First-principles data

SrRh2Zn, thin (11-20)-oriented layer, thickness: approx. 11 Å, indexing: ordered cell / HISS / density of electronic states g(E) within roughly 0.2 eV on either side of the Fermi level 0.336 states/eV per atom
Ti2WCo3Ge3 in Amm2, (010) surface, 20.9 Å film / DFT-HSE06 / density of electronic states g(E) within roughly 0.2 eV on either side of the Fermi level 0.309 states/eV per atom / spin polarisation of the electronic states near the Fermi level 2.53 % / maximum local spin moment 1.815 μB
Sc6BiSe3(010) surface in #11, thickness t = 7.7 Å / DFT-PBEsol / density of electronic states g(E) within roughly 0.2 eV on either side of the Fermi level 1.166 states/eV per atom
Sr2CuGe2(010) surface in #12, thickness t = 8.7 Å / DFT-PBEsol / density of electronic states g(E) within roughly 0.2 eV on either side of the Fermi level 0.593 states/eV per atom
La3Bi2Te in P-3m1, (11-20) surface, 4.6 Å film / r2SCAN+rVV10 / density of electronic states g(E) within roughly 0.2 eV on either side of the Fermi level 0.541 states/eV per atom
TiOCl in #59 / rev-vdW-DF2 / density of electronic states g(E) within roughly 0.2 eV on either side of the Fermi level 0.521 states/eV per atom
Rh2Cu2Zn3 in R-3m, (0001) surface, 12.0 Å film / r2SCAN+SOC / density of electronic states g(E) within roughly 0.2 eV on either side of the Fermi level 0.488 states/eV per atom
Au6In2Sn in #12 / r2SCAN+rVV10 / density of electronic states g(E) within roughly 0.2 eV on either side of the Fermi level 0.292 states/eV per atom
Pt3Ag7, thin (110)-oriented layer, roughly 9 Å in thickness, a {111} face of the cubic parent, outermost silver substituted with copper / DFT-r2SCAN (remark: doubtful) / density of electronic states g(E) within roughly 0.2 eV on either side of the Fermi level 0.475 states/eV per atom
Mg6RhAg2 in P-3m1, (10-10) surface, 8.0 Å film / DFT-PBEsol (remark: doubtful) / density of electronic states g(E) within roughly 0.2 eV on either side of the Fermi level 0.497 states/eV per atom
Pt4Cu(101) surface in #87, thickness t = 9.8 Å / DFT (LDA) / density of electronic states g(E) within roughly 0.2 eV on either side of the Fermi level 1.483 states/eV per atom
RhPt2Bi4 in C2/m / MS1 / density of electronic states g(E) within roughly 0.2 eV on either side of the Fermi level 0.483 states/eV per atom